PBEsol+DMFT at 600 K with a fixed double counting gives the Co-Ni-Pd compound Co2NiPd (P4/nmm, tetragonal) (double counting: fixed, kelvin: 600) a share of the density of states projected onto magnetic ions at the poorer gap edge in dynamical mean-field theory (0 if there is no gap or a wide band sets it) of 0.0 %.
PBEsol+DMFT at 600 K with a fixed double counting predicts that NaV3C2O2 (P6_3/mmc, hexagonal) (double counting: fixed, kelvin: 600) has a share of the density of states projected onto magnetic ions at the poorer gap edge in dynamical mean-field theory (0 if there is no gap or a wide band sets it) of 0.0 %.